DFT results

Q: What does TASK give for interstitial H near the interface of Si2N2O on Si(001) (4.5 Å into the amorphous Si2N2O from interface 2, bonded to 1 N at charge +1, bonded to 2 Si at charge -1) (remark: one site in one model; one charge is only metastable; its depth differs with its charge; the same calculation in HSE06 missed its lab check)?
A: The E_t − E_v (+1/0), Si is 3.93 eV and the E_t − E_v (+1/-1), Si is 1.64 eV.

Q: What does rev-vdW-DF2 give for the Si-terminated ZrSi₂(021) surface with an adsorbed SiH₃ layer (lattice constants c < a < b) (in-plane cell area 0.92 nm²)?
A: The work function at a coverage of 1.1 per nm² is 4.66 eV, the mean Bader charge per adsorbate at 1.1 per nm² is -0.16 e, the work function at a coverage of 2.2 per nm² is 4.41 eV, the mean Bader charge per adsorbate at 2.2 per nm² is -0.18 e, the work function at a coverage of 3.3 per nm² is 4.32 eV and the mean Bader charge per adsorbate at 3.3 per nm² is -0.19 e.

Task: estimate the RPBE result for Y-site Cl in Al₂Y [Fd-3m] (remark: not checked against measurements).
Answer: formation energy relative to the most stable Cl site in the extreme Al-rich limit, where a native defect has zero formation energy 0.00 eV, formation energy relative to the most stable Cl site in the extreme Y-rich limit, where a native defect has zero formation energy 1.55 eV and formation energy relative to the most stable Cl site, at the midpoint of the chemical potential range 0.00 eV

Task: estimate the ωB97M-V//ωB97X-D3(BJ) result for the gas-phase ion-pair formation e⁻ + nBu → CH3CH2CH2CH⁺ (rearranged) + H⁻ + e⁻ (parent molecule: butyl radical) (remark: not checked against measurements).
Answer: thermochemical threshold at 0 K 9.93 eV

Q: What does r2SCAN+rVV10 give for the reaction NH3(g) → NH2* + H* (dissociative adsorption) at two bonded surface atoms (bare Si and bare Si) on otherwise H-covered Si(110) (1.25 nm² cell) (remark: not checked against measurements)?
A: The precursor-state adsorption energy before reaction (negative = bound) is -1.57 eV and the reaction energy relative to the separated reactants is -2.51 eV.

Task: estimate the LAK on r2SCAN geometries result for an O atom (bonded to 2 In and 2 Zn; 3.34 Å from the defect) at interstitial H (charge -1; as a hydroxyl; nearest metals In at 2.6 Å, Zn at 2.6 Å, In at 2.6 Å, Zn at 2.7 Å and In at 2.9 Å) in amorphous InZnO_x (In/Zn = 1/1) (remark: such values missed their lab check; a learned potential made the glass; it may ionize in a larger cell; metals trap two of the electrons, and in HSE06 such forms are almost never as stable as charge +1).
Answer: nuclear quadrupole coupling constant C_Q of ¹⁷O 0.99 MHz

Q: What does PBEsol ΔSCF on r2SCAN geometries give for Hf-site Hg in baddeleyite-type HfO₂ (charge -2, atom: Hf with 7 O at 1.95 to 2.32 Å, 3.9 Å from the defect) (remark: such values missed their lab check, which had only other elements; the frozen core may make Hf's shifts 10 to 20% too large)?
A: The ΔBE(Hf 4f) vs. defect-free bulk is -0.58 eV.

Q: What does RPBE ΔSCF on r2SCAN+rVV10 geometries give for an Al atom (in Al2Cl5; bonded to 3 Cl, and to 3 Cu of the surface; one of 2 alike) of reacted Al2Cl6 (split into Al2Cl5 (on Cu) and Cl (on Cu)) on pristine Cu(111) (coverage = 1.14/nm2) (remark: not checked against measurements; other products may be lower)?
A: The work-function-corrected Al 2p3/2 binding energy shift vs. Al with 4 bonded Cl neighbours in Al₂Cl₆ vapour (Φ of the adsorbate-free surface added) is -3.67 eV.

Q: What does rev-vdW-DF2 on r2SCAN+rVV10 geometries give for the reaction Si-N + H2 → Si-H + H-N of one molecule with one Si-N bond in Si₂N₂O in non-crystalline form (one representative bond, length 1.75 Å, reacting Si center with 1 O and 3 N neighbors, departing N with 3 Si at 119° and 132° relative to the bond) (remark: barely checked against measurements; a learned potential made the glass; other bonds change too; probably about 0.2 eV too low, to judge by coupled cluster on molecules; the highest of 2 saddles)?
A: The reaction barrier measured from the free molecule and the empty glass is 2.94 eV and the activation energy relative to the molecule's lowest-energy state next to the bond is 2.47 eV.

Q: What does LAK + defect scattering theory give for Co-site Ge in CoSi [P2₁3] (remark: not checked against measurements; only the initial slope, as a whole at.% may add far less; may not be converged with the cell's size)?
A: The dρ_0/dc (c → 0) is 3620 μΩ cm per at.%.

Task: estimate the ωB97M-V with measured sublimation enthalpies and rev-vdW-DF2's formation energy of the solid result for the reaction Ti(N(CH3)2)4(g) + 2 SiH3CH3(g) → TiSi2(s) + 4 CH3NCH2(g) + 4 H2(g) + 2 CH4(g) (remark: this method missed its lab check).
Answer: ΔH_rxn(298 K) 2.99 eV

Task: estimate the rev-vdW-DF2 result for CHNHC* on Ni(111).
Answer: shortest C–Ni bond length between adsorbate and surface 1.82 Å, shortest N–Ni bond length between adsorbate and surface 2.20 Å, longest C-N bond length in the adsorbate 1.42 Å, N–H bond length in the adsorbate 1.03 Å and C–H bond length in the adsorbate 1.10 Å

Q: What does r2SCAN-D4//PBE0-D3(BJ) give for the gas-phase reaction Co(EtCp)2 + NH3 → Co(EtCp)(NH2) + EtCpH (remark: not checked against measurements; a ground state's spin is unsure)?
A: The reaction enthalpy ΔH_r at T = 298 K is 162.0 kJ/mol.

Task: estimate the r2SCAN-D4//ωB97X-D3(BJ) result for gas-phase negative ion formation via e⁻ + CFClBrI → CFBrI⁻ + Cl (remark: not checked against measurements).
Answer: thermochemical threshold at 0 K 0.59 eV

Q: What does PBEsol + transition-state theory with r2SCAN vibrations give for atomic aluminum adsorbed on the Al-terminated (112) surface of Al₄Ca in the I4/mmm structure (ideal surface with the energetically preferred termination) (remark: the same calculation in r2SCAN missed its lab check on pure metals' adatoms)?
A: The log10 of the [-110]-direction defect diffusion coefficient in cm²/s at 300 °C is -6.8, the log10 of the surface-layer thickness–diffusivity product for mass transport (δD, cm^3 s^-1), 100 °C, along [-110], at exact stoichiometry is -24.4, the log10 of the surface-layer thickness–diffusivity product for mass transport (δD, cm^3 s^-1), 300 °C, along [-110], at exact stoichiometry is -19.4 and the log10 of the surface-layer thickness–diffusivity product for mass transport (δD, cm^3 s^-1), 400 °C, along [-110], at exact stoichiometry is -18.0.

Q: What does r2SCAN+rVV10 give for an isolated slab of 6 cation layers cleaved from bulk rutile GeO₂ (P42/mnm) along the (101) plane (clean film held at -2% biaxial lattice strain) (remark: not checked against measurements)?
A: The mean cation–anion bond length in cation layer 1 (numbered from the surface, average of the two faces) is 1.850 Å, the mean cation–anion bond length in cation layer 2 (numbered from the surface, average of the two faces) is 1.873 Å and the mean cation–anion bond length in cation layer 3 (numbered from the surface, average of the two faces) is 1.874 Å.

Q: What does r2SCAN+rVV10 give for tetragonal (P42/nmc) HfO2 with Mg on 6.25% of the cation sites and compensating vacancies on 3.12% of the O sites (stress-free, one quasi-random Hf30Mg2O62 cell) (remark: this method missed its lab check; the tetragonal cell is distorted, and is tetragonal only on average)?
A: The total energy relative to the ferroelectric orthorhombic phase (Pca21) is 15.0 meV per formula unit.

Task: estimate the DFT (r2SCAN) result for a Zn atom (bonded to 4 O; 3.42 Å from the defect) at interstitial H (charge -1; as a hydroxyl; nearest metals In at 2.4 Å, In at 2.5 Å, Ga at 2.9 Å, Ga at 2.9 Å and In at 3.1 Å) in amorphous In-Ga-Zn-O (In:Ga:Zn = 4:2:3) (remark: such values missed their lab check; a learned potential made the glass; it may ionize in a larger cell; metals trap two of the electrons, and in HSE06 such forms are almost never as stable as charge +1; includes a lasting rearrangement of the glass; the sign means little, as η is near 1).
Answer: electric quadrupole interaction constant C_Q(⁶⁷Zn) -25.8 MHz and electric field gradient asymmetry parameter 0.94

Q: What does DFT (r2SCAN) give for a Ga atom (bonded to 4 O; to 5 O without the defect; 2.37 Å from the defect) at an O vacancy holding one H (charge +1; as H on metal; the missing O was bonded to 1 In, 2 Ga and 1 Zn; nearest metals Zn at 1.9 Å, In at 2.0 Å, Ga at 2.4 Å, Ga at 2.9 Å and Ga at 3.2 Å) in amorphous In-Ga-Zn-O (In:Ga:Zn = 1:2:1) (remark: such values missed their lab check; a learned potential made the glass; includes a lasting rearrangement of the glass)?
A: The ⁷¹Ga quadrupole coupling constant (C_Q) is 23.8 MHz and the electric field gradient asymmetry parameter is 0.44.

Q: What does HSE06 on r2SCAN+rVV10 geometries give for polar orthorhombic (Pca21) Hf0.5Zr0.5O2 with Sn on 6.25% of the cation sites and uncompensated vacancies on 1.56% of the O sites (stress-free, one quasi-random Hf15Zr15Sn2O63 cell, uniform polarization reversal with the polar and spacer layers swapping roles) (remark: another path to the same state is lower)?
A: The theoretical energy band gap (at the transition state) is 3.86 eV.

Task: estimate the LAK on r2SCAN geometries result for an O atom (bonded to 2 In and 2 Ga; 3.04 Å from the defect) at interstitial H (charge +1; as a hydroxyl; nearest metals Ga at 2.3 Å, In at 2.5 Å, Ga at 2.7 Å, Ga at 2.8 Å and In at 3.1 Å) in amorphous In-Ga oxide (In:Ga = 1:2) (remark: such values missed their lab check; a learned potential made the glass; the sign means little, as η is near 1).
Answer: nuclear quadrupole coupling constant C_Q of ¹⁷O 1.19 MHz

Task: estimate the hybrid DFT (HSE06) result for a Si atom (bonded to 4 O at 1.61 to 1.62 Å; 6.1 Å into the amorphous SiO2 from the interface) in a stack of amorphous InGaZnO₄ with an amorphous SiO₂ overlayer (model #2) (remark: one small model of the interface).
Answer: ground-state intrinsic atomic orbital (IAO) charge on the silicon atom 1.85 e

Q: What does PBE0-D3(BJ)//ωB97X-D3(BJ) give for the gas-phase dissociative ionization e⁻ + GeF4(NCMe) → GeF3(NCMe)⁺ + F + 2 e⁻ (NCMe: acetonitrile) (remark: not checked against measurements)?
A: The thermochemical threshold at 0 K is 11.82 eV.

Task: estimate the transition-state theory on rev-vdW-DF2//r2SCAN+rVV10 result for butanethiol adsorbed on wurtzite CoO(0001) with 5.7 bridging OH per nm² (a model of cobalt's native oxide) (1.40 nm² cell, gas at 10 Pa) (remark: not checked against measurements; includes a rearrangement of the surface; this method nearly closes the oxide's gap).
Answer: common logarithm of the fraction of sites occupied by the intact molecule at equilibrium at 250 °C, disregarding reactions -3.4

Q: What does ωB97M-V//ωB97X-D3(BJ) give for the electron-induced dipolar dissociation of gaseous MnCl₃ into Cl⁻ and MnCl₂⁺ (remark: not checked against measurements)?
A: The thermochemical threshold at 0 K is 8.78 eV.

Task: estimate the LAK on r2SCAN geometries result for an O atom (bonded to 2 Ga and 1 Zn at 1.80 to 2.03 Å) in amorphous GaZnO_x (Ga/Zn = 2/1) (defect-free quenched configuration #2) (remark: such values missed their lab check; a learned potential made the glass).
Answer: nuclear quadrupole coupling constant C_Q of ¹⁷O 3.63 MHz

Task: estimate the r2SCAN+rVV10 result for Sr adatom on free-standing tetravacancy graphene (missing one C and its 3 nearest neighbours) (at the top of the penetration barrier).
Answer: distance from the sheet's mid-plane 0.00 Å, net atomic charge of Sr from Bader analysis 1.48 e, μ_Sr (Hirshfeld) 0.00 μB, total magnetisation 0 μB, nearest-neighbour Sr–C distance 2.43 Å and sheet deformation energy 1.07 eV

Task: estimate the rev-vdW-DF2 result for the step HCl(ad) + O(ad) → OH(ad) + Cl(ad) on the Si termination of PtSi(011) (axis convention b < a < c) (remark: not checked against measurements; the surface itself rearranges).
Answer: energy change of the surface reaction, each species adsorbed on its own -2.36 eV

Task: estimate the ωB97M-V/C-PCM//B3LYP-D4 result for the aqueous cleavage of the Si-F bond of Si(OH)F2-F by water (helped by HF) (3 further explicit waters, etchant at 1 mol/L, associative path) (remark: this method missed its lab check; the change with temperature is unreliable).
Answer: common logarithm of the transition-state theory (TST) rate per bond per second in 1 molar etchant at 80 °C 2.5

Task: estimate the HISS result for the O self-interstitial in sapphire (Al₂O₃) (overall spin moment 1 μB when the defect charge is -1, 0 μB when it is -2) (remark: one charge is never the lowest (negative U)).
Answer: generalised configuration coordinate offset ΔQ between the -1 and -2 charge states 3.63 amu^½ Å and max. atomic displacement, -1/-2 0.38 Å

Task: estimate the HSE06 on r2SCAN+rVV10 geometries result for (Mg, Si)-codoped w-GaN with Mg on 8.33% and Si on 8.33% of cation sites (stress-free, Ga₄₀Mg₄Si₄N₄₈ SQS supercell, one configuration) (remark: this method missed its lab check).
Answer: theoretical energy band gap (counting any defect levels) 3.15 eV

Task: estimate the B2GP-PLYP-D3(BJ)//ωB97X-D3(BJ) result for the gas-phase dissociative ionization e⁻ + In(allyl)3 → In(allyl)2 + allyl⁺ + 2 e⁻ (remark: not checked against measurements).
Answer: thermochemical threshold at 0 K 9.88 eV